EAM (force field) predicts that Fe2PtNi [I4/mmm, tetragonal] has an elastic stiffness c44 of 88.77 GPa, a Poisson's ratio (Voigt–Reuss–Hill average) of 0.380, a longitudinal acoustic velocity (polycrystalline average) of 4.260 km s⁻¹, a polycrystalline transverse sound velocity of 1.874 km s⁻¹ and a ΘD (elastic) of 276.8 K.
hybrid DFT (HSE06) gives a selenium atom occupying a magnesium lattice site in NiAs-type MgTe [P63/mmc, hexagonal] (sublattice concentration 1/24) a calculated max. energy gap near EF of 1.282 eV and a calculated HOMO-LUMO energy gap ΔEHL of 1.282 eV. In the lab, undoped MgTe (phase not stated) shows a band gap of 3.5 eV (approximate value).
PET-OMat-S (machine-learned potential) predicts that the (001) face of Ca8PN4 [F-43m, cubic] (10.5 Å slab) has a surface formation energy of 0.4 J/m2.
DFT-PBEsol gives MgNiN [P4/mmm, tetragonal] a lowest optical-branch frequency at the BZ center (negative for an imaginary mode) of 218.3 cm^-1.